CsTmSiS4 [P2_12_12_1, orthorhombic], at 600 K; r²SCAN+rVV10; a-axis κ_ph within one 100 nm crystallite: 0.55 W/m·K; lattice contribution to the thermal conductivity along b within one grain of size 100 nm: 0.75 W/m·K; intragrain lattice thermal conductivity along c for a grain size of 100 nm: 0.28 W/m·K
InS (indium(II) sulfide) [R-3m, rhombohedral], at 600 K; r²SCAN+rVV10; a-axis κ_ph within one 100 nm crystallite: 4.3 W/m·K; lattice contribution to the thermal conductivity along b within one grain of size 100 nm: 4.3 W/m·K; intragrain lattice thermal conductivity along c for a grain size of 100 nm: 0.58 W/m·K
InSbS [C2/m], at 300 K; r²SCAN+rVV10; a-axis κ_ph within one 100 nm crystallite: 1.1 W/m·K; lattice contribution to the thermal conductivity along b within one grain of size 100 nm: 6.2 W/m·K; intragrain lattice thermal conductivity along c for a grain size of 100 nm: 1.7 W/m·K
CaMg5As4 [P-3m1], at 300 K; r²SCAN; a-axis κ_ph within one 100 nm crystallite: 1.9 W/m·K; lattice contribution to the thermal conductivity along b within one grain of size 100 nm: 1.9 W/m·K; intragrain lattice thermal conductivity along c for a grain size of 100 nm: 1.5 W/m·K